Crystal  Case  Theory  Remark  Segregation energy at the most stable site, relative to the most stable site in bulk Ru (negative = bound) [eV]
S at the Σ7 (21-30)[0001] symmetric tilt grain boundary in hcp Ru  1.64 solute atoms per nm²  RPBE  the same calculation in r2SCAN missed its lab check  -2.24